compound & symmetry & theory & result \\
\hline
cadmium metagermanate ilmenite & R-3 & DFT-r2SCAN & single-crystal elastic constant C15 15.1 GPa \\
VOF$_2$ (vanadyl difluoride) & P1 & r²SCAN+U & single-crystal elastic constant C11 80.2 GPa; single-crystal elastic constant C12 -33.4 GPa; single-crystal elastic constant C13 23.0 GPa; single-crystal elastic constant C22 82.1 GPa; single-crystal elastic constant C23 28.3 GPa; single-crystal elastic constant C33 131 GPa \\
Sc2WRu3 & Cmmm & DFT-r2SCAN & single-crystal elastic constant C11 325 GPa; single-crystal elastic constant C12 145 GPa; single-crystal elastic constant C13 96.0 GPa; single-crystal elastic constant C22 325 GPa; single-crystal elastic constant C23 123 GPa; single-crystal elastic constant C33 368 GPa \\
SrRhIrGe2 & I-4m2 & DFT-r2SCAN & single-crystal elastic constant C11 219 GPa; single-crystal elastic constant C12 80.1 GPa; single-crystal elastic constant C13 56.1 GPa; single-crystal elastic constant C33 110 GPa; single-crystal elastic constant C44 66.6 GPa; single-crystal elastic constant C66 93.8 GPa \\